Computed values

Within r2SCAN+rVV10 on rescaled rev-vdW-DF2 geometries, O at a subsurface interstitial site of Cu(111) (most stable subsurface site at depths of 2.15 to 4.3 Å, 2.0 O per nm²) (remark: the same calculation in rev-vdW-DF2 missed its lab check on pure metals) is found to have an absorption energy E$_{abs}$ (O from gaseous H$_{2}$O minus H$_{2}$, negative values exothermic) of 2.42 eV and a ΔE relative to on-surface O of 1.82 eV. interstitially dissolved N in the subsurface region of IrAl(110) terminated by Al and Ir (N: 2.0 at./nm², strongest-binding site ≤ 2.15 Å deep) was studied in RPBE on rescaled rev-vdW-DF2 geometries (remark: the same calculation in rev-vdW-DF2 missed its lab check on pure metals), where its E$_{abs}$ = E(host + N) − E(host) − [E(NH$_{3}$, gas) − 3/2 E(H$_{2}$, gas)] equals 3.66 eV and its ΔE relative to on-surface N equals 2.14 eV. H at a subsurface interstitial site of Ru(10$\bar{1}$0) (H: 1.4 at./nm², strongest-binding site ≤ 2.15 Å deep) was studied in RPBE on rescaled rev-vdW-DF2 geometries (remark: the same calculation in rev-vdW-DF2 missed its lab check on pure metals), where its E$_{abs}$(H) vs. ½ H$_{2}$(g) (exothermic if < 0) equals 0.57 eV and its ΔE relative to on-surface H equals 0.99 eV. interstitially dissolved O in the subsurface region of CoSi(100) terminated by Co and Si (most stable subsurface site at depths of 2.15 to 4.3 Å, 1.3 O per nm²) was studied in BEEF-vdW on rescaled rev-vdW-DF2 geometries (remark: the same calculation in rev-vdW-DF2 missed its lab check on pure metals; the clean slab may be magnetic), where its absorption energy E$_{abs}$ (O from gaseous H$_{2}$O minus H$_{2}$, negative values exothermic) equals 3.22 eV. Within rev-vdW-DF2, subsurface interstitial O under the Rh(111) surface (1.8 O atoms/nm², most stable site 2.15 to 4.3 Å deep) (remark: this method missed its lab check on pure metals) is found to have an absorption energy E$_{abs}$ (O from gaseous H$_{2}$O minus H$_{2}$, negative values exothermic) of 3.50 eV and a ΔE relative to on-surface O of 3.35 eV. interstitially dissolved Si in the subsurface region of Al$_{3}$Sc(111) terminated by Al and Sc (most stable subsurface site at depths of 2.15 to 4.3 Å, 1.1 Si per nm²) was studied in BEEF-vdW on rescaled rev-vdW-DF2 geometries (remark: the same calculation in rev-vdW-DF2 missed its lab check on pure metals; a host atom moved far off its site; metastable, as a structure with a displaced host atom lies over 1 eV lower), where its absorption energy (Si taken from solid Si, negative if exothermic) equals 2.05 eV and its ΔE relative to on-surface Si equals 2.34 eV. subsurface H interstitial at the Si-terminated NiSi$_{2}$(111) surface (most stable subsurface site at depths of 2.58 to 5.16 Å, 2.0 H per nm²) was studied in rev-vdW-DF2 (remark: this method missed its lab check on pure metals), where its E$_{abs}$(H) vs. ½ H$_{2}$(g) (exothermic if < 0) equals 1.52 eV and its ΔE relative to on-surface H equals 1.81 eV. Within RPBE on rescaled rev-vdW-DF2 geometries, subsurface interstitial H under the Al-terminated γ-TiAl(110) surface (indices of the four-atom cell, 1.5 H atoms/nm², most stable site 2.15 to 4.3 Å deep) (remark: the same calculation in rev-vdW-DF2 missed its lab check on pure metals) is found to have an E$_{abs}$(H) vs. ½ H$_{2}$(g) (exothermic if < 0) of 0.40 eV and a ΔE relative to on-surface H of 0.78 eV. Within r2SCAN+rVV10 on rescaled rev-vdW-DF2 geometries, interstitially dissolved C in the subsurface region of NiSi(111) terminated by Ni and Si (axes b < a < c, 1.3 C atoms/nm², most stable site 2.15 to 4.3 Å deep) (remark: the same calculation in rev-vdW-DF2 missed its lab check on pure metals) is found to have an E$_{abs}$(C) relative to gas-phase CH$_{4}$ minus 2 H$_{2}$ (negative = energetically favorable) of 3.50 eV and a ΔE relative to on-surface C of 1.48 eV. H at a subsurface interstitial site of Mo(110) (most stable subsurface site at depths of 2.15 to 4.3 Å, 1.8 H per nm²) was studied in rev-vdW-DF2 (remark: this method missed its lab check on pure metals), where its E$_{abs}$(H) vs. ½ H$_{2}$(g) (exothermic if < 0) equals 0.62 eV and its ΔE relative to on-surface H equals 1.33 eV. Within RPBE on rescaled rev-vdW-DF2 geometries, O at a subsurface interstitial site of Al-terminated θ-CuAl$_{2}$(001) (most stable subsurface site at depths of 2.15 to 5 Å, 1.4 O per nm²) (remark: the same calculation in rev-vdW-DF2 missed its lab check on pure metals) is found to have an absorption energy E$_{abs}$ (O from gaseous H$_{2}$O minus H$_{2}$, negative values exothermic) of -0.78 eV and a ΔE relative to on-surface O of 0.90 eV. Within rev-vdW-DF2, interstitially dissolved H in the subsurface region of RhAl(110) terminated by Al and Rh (H: 1.3 at./nm², strongest-binding site ≤ 2.15 Å deep) (remark: this method missed its lab check on pure metals) is found to have an E$_{abs}$(H) vs. ½ H$_{2}$(g) (exothermic if < 0) of 0.71 eV and a ΔE relative to on-surface H of 1.16 eV. subsurface C interstitial at the Si-terminated PtSi(011) surface (axes b < a < c, 1.3 C atoms/nm², most stable site up to 2.37 Å deep) was studied in rev-vdW-DF2 (remark: this method missed its lab check on pure metals; a host atom moved far off its site), where its E$_{abs}$(C) relative to gas-phase CH$_{4}$ minus 2 H$_{2}$ (negative = energetically favorable) equals 4.05 eV and its ΔE relative to on-surface C equals 0.69 eV. Within r2SCAN+rVV10 on rescaled rev-vdW-DF2 geometries, subsurface N interstitial at the Al-terminated Al$_{3}$Ta(110) surface (most stable subsurface site at depths of 2.15 to 4.3 Å, 1.4 N per nm²) (remark: the same calculation in rev-vdW-DF2 missed its lab check on pure metals) is found to have an E$_{abs}$ = E(host + N) − E(host) − [E(NH$_{3}$, gas) − 3/2 E(H$_{2}$, gas)] of 1.37 eV and a ΔE relative to on-surface N of 1.26 eV. Within r2SCAN+rVV10 on rescaled rev-vdW-DF2 geometries, interstitially dissolved hydrogen just under the stepped (211) face of iridium (most stable subsurface site at depths of 2.15 to 4.3 Å, 1.4 H per nm²) (remark: the same calculation in rev-vdW-DF2 missed its lab check on pure metals) is found to have an E$_{abs}$(H) vs. ½ H$_{2}$(g) (exothermic if < 0) of 1.02 eV and a ΔE relative to on-surface H of 1.91 eV. P at a subsurface interstitial site of Al(111) (most stable subsurface site at depths of 2.15 to 4.3 Å, 2.0 P per nm²) was studied in r2SCAN+rVV10 on rescaled rev-vdW-DF2 geometries (remark: the same calculation in rev-vdW-DF2 missed its lab check on pure metals; a host atom moved far off its site; metastable, as a structure with a displaced host atom lies lower), where its E$_{abs}$ = E(host + P) − E(host) − [E(PH$_{3}$, gas) − 3/2 E(H$_{2}$, gas)] equals 1.66 eV and its ΔE relative to on-surface P equals 2.59 eV. subsurface interstitial B under the ferromagnetic Co(0001) surface (B: 2.1 at./nm², strongest-binding site ≤ 2.15 Å deep) was studied in r2SCAN+rVV10 on rescaled rev-vdW-DF2 geometries (remark: the same calculation in rev-vdW-DF2 missed its lab check on pure metals), where its E$_{abs}$ = E(host + B) − E(host) − [E(BH$_{3}$, gas) − 3/2 E(H$_{2}$, gas)] equals -0.24 eV and its ΔE relative to on-surface B equals -0.19 eV. subsurface interstitial B under the Ta(110) surface (1.6 B atoms/nm², most stable site up to 2.15 Å deep) was studied in rev-vdW-DF2 (remark: this method missed its lab check on pure metals), where its E$_{abs}$ = E(host + B) − E(host) − [E(BH$_{3}$, gas) − 3/2 E(H$_{2}$, gas)] equals -1.14 eV and its ΔE relative to on-surface B equals -0.07 eV. subsurface interstitial N under the Si-terminated hexagonal MoSi2(10-11) surface (1.4 N atoms/nm², most stable site up to 2.15 Å deep) was studied in rev-vdW-DF2 (remark: this method missed its lab check on pure metals), where its E$_{abs}$ = E(host + N) − E(host) − [E(NH$_{3}$, gas) − 3/2 E(H$_{2}$, gas)] equals 1.35 eV and its ΔE relative to on-surface N equals 1.03 eV. Within rev-vdW-DF2, subsurface N interstitial at the Si-terminated ZrSi$_{2}$(021) surface (axes c < a < b, 1.6 N atoms/nm², most stable site 2.58 to 5.16 Å deep) (remark: this method missed its lab check on pure metals) is found to have an E$_{abs}$ = E(host + N) − E(host) − [E(NH$_{3}$, gas) − 3/2 E(H$_{2}$, gas)] of 1.84 eV and a ΔE relative to on-surface N of 2.16 eV. H at a subsurface interstitial site of Pd(100) (H: 1.6 at./nm², strongest-binding site ≤ 2.15 Å deep) was studied in BEEF-vdW on rescaled rev-vdW-DF2 geometries (remark: the same calculation in rev-vdW-DF2 missed its lab check on pure metals), where its E$_{abs}$(H) vs. ½ H$_{2}$(g) (exothermic if < 0) equals 0.03 eV and its ΔE relative to on-surface H equals 0.26 eV. Within BEEF-vdW on rescaled rev-vdW-DF2 geometries, subsurface C interstitial at the Si-terminated IrSi(011) surface (axes b < a < c, 1.3 C atoms/nm², most stable site up to 2.15 Å deep) (remark: the same calculation in rev-vdW-DF2 missed its lab check on pure metals; a whole plane shifted sideways, so it may depend on the slab's size) is found to have an E$_{abs}$(C) relative to gas-phase CH$_{4}$ minus 2 H$_{2}$ (negative = energetically favorable) of 3.64 eV and a ΔE relative to on-surface C of 0.83 eV. H at a subsurface interstitial site of Pt(111) (H: 2.1 at./nm², strongest-binding site ≤ 2.15 Å deep) was studied in BEEF-vdW on rescaled rev-vdW-DF2 geometries (remark: the same calculation in rev-vdW-DF2 missed its lab check on pure metals), where its E$_{abs}$(H) vs. ½ H$_{2}$(g) (exothermic if < 0) equals 0.47 eV and its ΔE relative to on-surface H equals 0.78 eV. Within r2SCAN+rVV10 on rescaled rev-vdW-DF2 geometries, interstitially dissolved H in the subsurface region of NiAl(110) terminated by Al and Ni (most stable subsurface site at depths of 2.15 to 4.3 Å, 1.4 H per nm²) (remark: the same calculation in rev-vdW-DF2 missed its lab check on pure metals) is found to have an E$_{abs}$(H) vs. ½ H$_{2}$(g) (exothermic if < 0) of 0.77 eV and a ΔE relative to on-surface H of 1.24 eV.